crystal & system & theory & remark & shortest bond from adsorbate Ta to surface N [Å] \\
\hline
TaF5 on the TiN(111) surface passivated by a complete layer of NH where the next N layer would be & molecularly adsorbed at 1.08 per nm² & rev-vdW-DF2 & an idealized termination & 2.21 \\